Calculated properties

Task: estimate the RPBE result for S occupying a Sc site at the coincidence-site-lattice Σ3 (112)[1-10] symmetric tilt boundary in L1_2 Al3Sc (one solute atom per 1.64 nm²) (remark: not checked against measurements).
Answer: segregation energy at the most stable site, relative to a substitutional site in bulk Al3Sc (negative = favorable segregation) -1.68 eV